Simulation summary

Task: estimate the vdW-DF-C09 result for rhombohedral Ti2NiMgO6 in R3, no. 146 (at 7.5 GPa).
Answer: largest spin moment on one atom 1.482 μB

Task: estimate the DFT-PBE result for trigonal V2STe2 in P3m1, no. 156 (-3.6% biaxial strain in the (0001) plane).
Answer: lattice constant a 3.680 Å, lattice constant c 8.940 Å, density 6.162 g/cm³, mean distance to the nearest neighbour 2.468 Å, shortest distance from V to its first shell of neighbours 2.125 Å and longest distance from V to its first shell of neighbours 2.697 Å

Q: What does rigid-ion Morse (force field) give for orthorhombic SnSiO4 in Cmmm, no. 65 (+0.5% uniaxial strain along [100])?
A: The volume is 10 Å³/atom.

Q: What does DFT-PBE give for InAlPAs in Pmm2 (at 0.5 GPa)?
A: The calculated smallest direct gap is 0.932 eV.